Calculated properties

Au1 Ta1 (101) surface (space group No. 123), 11.8-Å-thick slab / DFT (PBEsol) / work function: 4.75 eV
ordered In$_{0.4}$Ga$_{0.6}$P (space group No. 5), neutral Ga vacancy ($\mathrm{V_{Ga}}$) (site 2 of 2), 30-atom host supercell / r2SCAN+D4 / computed maximum bandgap in the neighbourhood of the Fermi energy: 1.600 eV / computed ε(lowest unoccupied) − ε(highest occupied): 0.000 eV [experiment: In0.4Ga0.6P (alloy, F-43m): optical gap 1.85 eV (approximate, 3.5-4 nm film made by ion implantation on GaP(111), optical absorption)]
Au3Cu (space group Pm-3m), Ta substituting for Cu, 1 in 8 / AM05 (remark: doubtful: it includes the strain energy of another functional's geometry) / substitution energy E$_{sub}$: 0.68 eV
Bi2 Gd2 O3 S3 (space group No. 8) / MACE-MPA-0 (machine-learned potential) / cell volume per atom: 23.4 Å³/atom
Ir2 Ti3 W1, film, in (110) orientation,, ~9 Å thick ({110} of the parent cubic lattice) / r2SCAN meta-GGA / work function: 4.48 eV
LiNiSO4F (space group P-1) / BEEF-vdW / maximum local spin moment: 1.657 Bohr magnetons
Br2 Cl4 Cs2 Te1 (space group No. 139) / DFT (PBEsol) (remark: without LO-TO splitting) / highest Γ-point phonon frequency: 263 cm⁻¹
Zr2RuGe2 (space group P4/mbm), neutral Zr vacancy, 30-atom cell / r2SCAN meta-GGA / mean radial shift ⟨Δr⟩ of the defect's first neighbours (negative if inward): -0.031 Å / maximum atomic displacement in the host lattice: 0.226 Å
Mg1 P2 Pd5 Y1 (space group No. 123), neutral Pd vacancy ($\mathrm{V_{Pd}}$) (14-fold site), 36-atom host supercell / r2SCAN meta-GGA / electronic density of states near the Fermi level (within about 0.4 eV): 0.270 states/eV per atom
Bi1 O8 Sb1 V2 (space group No. 82) / DFT-LDA / electron effective mass: 0.92 m_0
ordered Rb$_2$S$_{0.5}$Se$_{0.5}$ (101) surface (space group No. 123), 4.5-Å-thick slab / HSE06 hybrid DFT / computed E$_{gap}$: 2.31 eV
As2 Au1 La1 Zn1 (space group No. 156), neutral As-on-Zn antisite defect ($\mathrm{As_{Zn}}$), 45-atom cell, chemical potentials of the pure elements / HSE06 hybrid DFT (remark: doubtful: it includes the strain energy of another functional's geometry) / ΔE$_f$: 2.15 eV
La2 O5 Sn1 (space group No. 55) / HSE06 hybrid DFT / computed maximum bandgap in the neighbourhood of the Fermi energy: 3.790 eV / computed ε(lowest unoccupied) − ε(highest occupied): 3.790 eV
La1 Ni1 P2 Sc1 (10$\bar{1}$0) surface (space group No. 186), 13.8-Å-thick slab / MACE-MPA-0 (machine-learned potential) / surface energy σ: 1.64 J m-2
Pd4Cu3As (space group I4/mmm), Ga substituting for As, 1 in 4 / PET-OMat-S (machine-learned potential) / substitution energy E$_{sub}$: -1.13 eV
C3 Ga1 V4 (space group No. 194) / r2SCAN+rVV10 / electronic density of states near the Fermi level (within about 0.4 eV): 0.406 states/eV per atom
N1 Sn1 Zr3 (space group No. 63) / PET-OMAD-S (machine-learned potential) / cell volume per atom: 17.9 Å³/atom
Ag1 Al4 Au3 Sr2 (space group No. 21), Cd incorporated on the Al sublattice ($\mathrm{Cd_{Al}}$) (site 3 of 3), site fraction 1/12 / r2SCAN meta-GGA / a-axis lattice constant: 6.328 Å / unit-cell parameter b: 6.377 Å / unit cell dimension c: 10.72 Å / average bond length at the dopant site (5 nearest neighbors): 2.806 Å / lattice volume change on a per-atom basis: 1.494 %
Ag1 In1 Mg2 Te4 (space group No. 121), Pb incorporated on the In sublattice ($\mathrm{Pb_{In}}$), site fraction 1/5 / DFT (PBEsol) / substitution energy E$_{sub}$: 1.00 eV
La1 Pd4 Sn2 (101) surface (space group No. 140), 14.6-Å-thick slab / WC / electronic density of states near the Fermi level (within about 0.2 eV): 0.521 states/eV per atom
Rb1 Se2 Ti1, film, in (001) orientation,, slab thickness of about 8 Å, indexed in the ordered cell, Se atoms nearest the surface replaced with Te / r2SCAN meta-GGA / E$_{vac}$ − E$_{CBM}$: 4.34 eV
Cs1 Cu1 Na2 S2 (100) surface (space group No. 139), 9.9-Å-thick slab / HSE06 hybrid DFT / computed E$_g$^dir: 2.506 eV
Zn6S2Se3Te (space group P-4m2), neutral Te-on-Se antisite (site 1 of 2), 24-atom cell / DFT (PBEsol) / computed maximum bandgap in the neighbourhood of the Fermi energy: 1.114 eV / computed ε(lowest unoccupied) − ε(highest occupied): 1.114 eV
Ag1 S1 Se2 Sr1 Y1 (110) surface (space group No. 63), 11.8-Å-thick slab / HSE06 hybrid DFT / E$_{vac}$ − E$_{CBM}$: 2.97 eV
tetragonal yttrium niobate (001) surface (space group No. 88), 5.4-Å-thick slab / MACE-MPA-0 (machine-learned potential) / surface energy σ: 0.70 J m-2
KHBr2 (space group P63/mmc), (11-20) surface, 7.7 Å film / DFT (PBEsol) / E$_{vac}$ − E$_{VBM}$: 6.24 eV
CoCuIn2 (space group P4/mmm), neutral Co vacancy, 32-atom cell / r2SCAN meta-GGA / electronic density of states near the Fermi level (within about 0.4 eV): 0.358 states/eV per atom / spin polarization near E$_F$: -3.89 % / maximum local spin moment: 1.365 Bohr magnetons
Ag1 Ta1 Zr1 (100) surface (space group No. 129), 5.1-Å-thick slab / DFT (PBEsol) / surface energy σ: 2.03 J m-2
Sr5 Zn6 (space group No. 65), neutral Zn vacancy ($\mathrm{V_{Zn}}$) (site 2 of 3), 33-atom cell, Sr-rich growth conditions / PET-MAD-S 1.6 (machine-learned potential) / ΔE$_f$: 0.33 eV
Ag1 Cu2 Pd3 Ta2 (space group No. 139) / DFT (PBEsol) / computed E$_{gap}$: 0.00 eV
Ag1 Cs1 Mg1 S2 (space group No. 67), neutral S-on-Ag antisite defect ($\mathrm{S_{Ag}}$), 30-atom cell, chemical potentials of the pure elements / DFT (PBEsol) / ΔE$_f$: 1.15 eV
Cu3 Ir1 (100) surface (space group No. 129), 6.7-Å-thick slab / DFT (PBEsol) / electronic density of states near the Fermi level (within about 0.2 eV): 0.782 states/eV per atom